Simulation summary

crystal & symmetry & system & functional & remark & number of Si lattice sites left unoccupied & residual misplaced atom count (interstitial, shifted or anti-site) & number of replacement atoms (excluding antisites) & final distance of the primary recoil atom from its original lattice site [Å] \\
\hline
Si & Fd-3m & Si knock-on, primary knock-on atom with 4 bonds to Si, given 18.8 eV of kinetic energy along [-0.49 -1 -0.87], 56° from head-on with a bonded neighbor, aimed 1.4 Å wide of the Si atom 3.6 Å ahead, one 144-atom simulation at 0 K & r2SCAN molecular dynamics & from the last frame, without relaxing & 1 & 1 & 1 & 4.3 \\